At the HSE06 level, sodium replacing calcium (Na_Ca) in CaHf3N4 (P6_3/mmc, No. 194) (substitution level 1/6) shows a substitution energy E_sub of 1.00 eV.
According to r2SCAN+rVV10, ruthenium replacing molybdenum (Ru_Mo) in W2MoAl3N6 (P3m1, No. 156) (substitution level 1/4) (remark: doubtful: it includes the strain energy of another functional's geometry) has a substitution energy E_sub of 0.67 eV.
According to PBEsol, Te substituting for Ta in double perovskite Sr2AlTaO6 (Fm-3m) (1 in 4) has a substitution energy E_sub of 8.09 eV.
According to r²SCAN, In substituting for Ag in SrLa2Ag2Al7 (C2/m) (1 in 6) has a substitution energy E_sub of 0.20 eV.
According to r²SCAN, tungsten replacing platinum (W_Pt) in L12 PtNi3 (substitution level 1/8) has a substitution energy E_sub of 0.98 eV.
According to PBEsol, Co substituting for Ru in RuAgO4 (C2/c) (1 in 4) has a substitution energy E_sub of 1.80 eV.
At the r²SCAN level, tantalum replacing yttrium (Ta_Y) (site 1 of 2) in YSi3 (I4/mmm, No. 139) (substitution level 1/8) shows a substitution energy E_sub of 2.56 eV.
At the MACE-MPA-0 (machine-learned potential) level, lead replacing silicon (Pb_Si) in La2PdSi3 (P6/mmm, No. 191) (substitution level 1/12) shows a substitution energy E_sub of 1.45 eV.
According to HSE06, bismuth replacing germanium (Bi_Ge) (site 2 of 6) in Ge6Si5C (Pm, No. 6) (substitution level 1/12) has a substitution energy E_sub of 1.72 eV.
According to HSE06, selenium replacing nitrogen (Se_N) (site 2 of 8) in HfW3Mo4N8 (Pm, No. 6) (substitution level 1/16) (remark: doubtful: it includes the strain energy of another functional's geometry) has a substitution energy E_sub of 3.60 eV.
At the r²SCAN level, manganese replacing tin (Mn_Sn) in Ti5Sn3 (P6_3/mcm, No. 193) (substitution level 1/12) shows a substitution energy E_sub of 1.68 eV.
According to optB88-vdW, antimony replacing cadmium (Sb_Cd) (site 2 of 2) in ordered Mg0.375Cd0.375Zn0.25Se (P-4, No. 81) (substitution level 1/6) (remark: doubtful: it includes the strain energy of another functional's geometry) has a substitution energy E_sub of 2.58 eV.
At the HSE06 level, gallium replacing tin (Ga_Sn) in SnGeSi4 (P-3m1, No. 164) (substitution level 1/6) shows a substitution energy E_sub of -0.42 eV.
At the PBEsol level, germanium replacing phosphorus (Ge_P) (next to 4 Al) in ordered Ga0.5Al2.5N2P (P3m1, No. 156) (substitution level 1/8) (remark: doubtful) shows a substitution energy E_sub of 1.50 eV.
At the r2SCAN+SOC level, Sn substituting for Sb (site 4 of 6) in a sheet of Sb2SSeTe (1 in 18) (remark: doubtful: it includes the strain energy of another functional's geometry) shows a substitution energy E_sub of -0.34 eV.
At the HSE06 level, sodium replacing strontium (Na_Sr) in Sr2RuRhO6 (R-3, No. 148) (substitution level 1/6) (remark: doubtful) shows a substitution energy E_sub of 4.34 eV.
At the r²SCAN level, cadmium replacing bismuth (Cd_Bi) in pyrochlore Bi2Pt2O7 (substitution level 1/8) shows a substitution energy E_sub of -0.44 eV.
According to r²SCAN, aluminum replacing gallium (Al_Ga) in Ba2Au6ZnGa (R-3m, No. 166) (substitution level 1/4) has a substitution energy E_sub of -0.43 eV.
At the PET-OMat-S (machine-learned potential) level, Co substituting for Ta in TaTe4 (C2/c) (1 in 6) shows a substitution energy E_sub of 2.26 eV.
At the HSE06 level, scandium replacing bismuth (Sc_Bi) in rhombohedral Bi2Te3 (R-3m, No. 166) (substitution level 1/14) (remark: doubtful: it includes the strain energy of another functional's geometry) shows a substitution energy E_sub of -2.94 eV.
At the SCAN+rVV10 level, Al substituting for Ge (next to 1 Ge and 3 P) in Ge3AsP2 (C2/m) (1 in 18) (remark: doubtful: it includes the strain energy of another functional's geometry) shows a substitution energy E_sub of -0.45 eV.
According to PET-MAD-S 1.6 (machine-learned potential), Bi substituting for Te (next to 3 Ga) in a sheet of In2Ga4Te3S3 (1 in 9) has a substitution energy E_sub of 1.08 eV.
At the MS-PBEl level, gallium replacing tin (Ga_Sn) (7-fold site) in Pd2NiSn4 (R-3m, No. 166) (substitution level 1/16) (remark: doubtful: it includes the strain energy of another functional's geometry) shows a substitution energy E_sub of -0.19 eV.
According to r²SCAN, Cr substituting for W in C14 Be2W (P63/mmc) (1 in 12) has a substitution energy E_sub of 0.69 eV.